According to LDA, SnHf2S2Se4 (P3m1) has a calculated minimum direct band gap of 1.196 eV. According to r²SCAN+SOC, ordered Hg0.2Cd0.8S0.2Te0.8 (R3m) ((0001) biaxial strain, ε = +1.6%) (remark: doubtful: the gap is so narrow that the bands may be crossed or inverted) has a calculated minimum direct band gap of 0.136 eV. At the rMGGAC level, BiSrAsO6 (P312) (+2.4% biaxial strain in (0001), no Poisson relaxation) shows a calculated minimum direct band gap of 2.447 eV. At the LDA+SOC level, CaAlGeH (P3m1) shows a calculated minimum direct band gap of 1.261 eV. At the TPSSh level, Cs2NaInBr4 (P2/m) shows a calculated minimum direct band gap of 3.834 eV. According to HSE06, SnHf3O8 (I-42m) has a calculated minimum direct band gap of 5.705 eV. At the HSE06 level, ordered AgScS1.5Se0.5 (C2) ((001) biaxial strain, ε = +2%) shows a calculated minimum direct band gap of 3.054 eV. At the PBEsol+SOC level, BiTeF (P63mc) shows a calculated minimum direct band gap of 0.644 eV. According to HSE06, In2GaAlP3Bi (Cm) has a calculated minimum direct band gap of 0.487 eV and a hole eff. mass (directional harmonic avg.) of 0.138 m_e. At the HSE06 level, Al2Si2O7 (C2/m) shows a calculated minimum direct band gap of 7.364 eV. According to r²SCAN+D3(BJ), LiC2HO2 (P-1) (+1.5% strain applied along the [100] axis) has a calculated minimum direct band gap of 3.735 eV. According to vdW-DF3-opt2, BaCF (C2/m) has a calculated minimum direct band gap of 3.279 eV. According to HSE06, ordered Mg0.4Hg0.2Zn0.4S (R3m) has a calculated minimum direct band gap of 2.208 eV. At the RS-DDH level, TlLiNa2I4 (Cmmm) ((010) biaxial strain, ε = -1%) shows a calculated minimum direct band gap of 4.707 eV. At the HSE06 level, Al5PAsSb3 (Imm2) (at 1 GPa) shows a calculated minimum direct band gap of 1.554 eV. According to r²SCAN, sodium metaborate (NaBO2) (Cmc21) (+3% strain applied along the [010] axis) has a calculated minimum direct band gap of 4.905 eV. According to HSE06, Y4Se3O4 (Amm2) (keeping the La4Se3O4 lattice) (remark: doubtful: the k-mesh, or the interpolation on it, may be too coarse) has a calculated minimum direct band gap of 1.375 eV. At the HSE06+D3 level, PSF3 (Pmn21) (at 1 GPa) shows a calculated minimum direct band gap of 6.178 eV. At the HSE06 level, AlAsO4 (I-4) (+3% biaxial strain in the (001) plane, other dimensions held) shows a calculated minimum direct band gap of 6.349 eV, a total energy per atom referenced to zero strain of 3.471 meV atom⁻¹ and an average of the two in-plane principal stresses (tension taken as positive) of 1.382 GPa. According to r²SCANh, PbLi2Se2 (P-3m1) has a calculated minimum direct band gap of 2.399 eV. At the PBEsol level, Sc2Se2Te (Immm) ((100) biaxial strain, ε = +1.5%) shows a calculated minimum direct band gap of 1.091 eV. At the PBEsol level, SnRbAs (R3m) shows a calculated minimum direct band gap of 0.391 eV. At the GW (G0W0@HSE06) level, ScInSe2 (P63/mmc) shows a calculated minimum direct band gap of 2.258 eV. According to CAM-B3LYP+SOC, CdCuAgSiTe4 (I-4) ((110) biaxial strain, ε = -1%) has a calculated minimum direct band gap of 3.262 eV, a total energy per atom referenced to zero strain of 1.660 meV atom⁻¹ and an average of the two in-plane principal stresses (tension taken as positive) of -0.884 GPa.